DFT results

slab model of the monoclinic ZrO2 (001) surface (P21/c, free-standing, 6 cation layers), 2×1 lateral cell (54 Å²), no adsorbates, 1 substitutional Ti at Zr sites, dopants in the subsurface cation layer | PBEsol on r²SCAN+rVV10 geometries (remark: the same calculation in r2SCAN+rVV10 missed its lab check) | segregation energy from the film's middle (negative if favorable) -0.177 eV per Ti